{"formula": "monoclinic Na₂Cr₂SiSe₆", "sg": "C2/m", "xc": "DFT (r2SCAN)", "energy separation to the next valence band of the same spin [eV]": 0.00}
{"formula": "tetragonal MnTiSnO₆", "sg": "P4₂nm", "xc": "r2SCAN+U", "energy separation to the next valence band of the same spin [eV]": 0.32}
{"formula": "orthorhombic Cs₂Mn₃Te₄", "sg": "Ibam", "xc": "r2SCAN+rVV10", "energy separation to the next valence band of the same spin [eV]": 0.01}
{"formula": "rhombohedral Rb₄NiAs₂", "sg": "R3̄m", "xc": "r2SCAN+rVV10", "energy separation to the next valence band of the same spin [eV]": 0.05}
{"formula": "NiCo3O8", "sg": "Cmc21", "xc": "r2SCAN+U", "energy separation to the next valence band of the same spin [eV]": 0.04}
{"formula": "trigonal AcCuTeO₆", "sg": "P312", "xc": "DFT (r2SCAN)", "energy separation to the next valence band of the same spin [eV]": 0.00}
{"formula": "orthorhombic BaCoO₂Br", "sg": "Cmcm", "xc": "r2SCAN+U", "energy separation to the next valence band of the same spin [eV]": 0.39}
{"formula": "trigonal AcUHfO₆", "sg": "P3̄1c", "xc": "r2SCAN+U", "energy separation to the next valence band of the same spin [eV]": 0.00, "energy separation between the spin-up and spin-down valence-band maxima [eV]": 1.27}
{"formula": "rhombohedral Mg₂ScCr₃S₈", "sg": "R3̄m", "xc": "DFT (r2SCAN)", "energy separation to the next valence band of the same spin [eV]": 0.05}
{"formula": "monoclinic CoInGa₂O₆", "sg": "C2/c", "xc": "r2SCAN+U", "energy separation to the next valence band of the same spin [eV]": 0.01}
{"formula": "tetragonal MnTh₂N₄", "sg": "I4/mmm", "xc": "DFT (r2SCAN)", "energy separation to the next valence band of the same spin [eV]": 0.21}
{"formula": "tetragonal Cs₄RhO₄", "sg": "I4/m", "xc": "r2SCAN+rVV10", "energy separation to the next valence band of the same spin [eV]": 0.40}